Computed values

Within LDA (VWN), F8Li2Ni3 (R-3m) is found to have a maximum spin magnetic moment on a single atom of 1.646 μB.
Within PBEsol, CoO2Zn (P3m1) is found to have a maximum spin magnetic moment on a single atom of 2.507 μB.
MnS2Zn (P-3m1) was studied in PBEsol (remark: not the ground state), where its maximum spin magnetic moment on a single atom equals 4.052 μB.
F12K3Mn2Rb (P-4m2) was studied in PBE+U, where its maximum spin magnetic moment on a single atom equals 2.970 μB.
Within HSE06, BaO6RuSrTi (P42/mmc) (remark: doubtful) is found to have a maximum spin magnetic moment on a single atom of 1.121 μB.
Within PBE, Mo3NiC3 (Cmcm) is found to have a maximum spin magnetic moment on a single atom of 0.000 μB.
Within PBE, As2MnO6 (P-31m) is found to have a maximum spin magnetic moment on a single atom of 4.519 μB.
Within LDA, CuH4NiO4 (P-1) is found to have a maximum spin magnetic moment on a single atom of 1.542 μB.